## InGaZnO4 in a low-density amorphous state at 5.53 g/cm³, O atom (bonded to 3 In and 1 Zn at 1.96 to 2.25 Å), pristine structure from quench run 7
HSE06 on r²SCAN geometries results
remark: such values missed their lab check; a learned potential made the glass
¹⁷O quadrupolar coupling constant C_Q: 1.54 MHz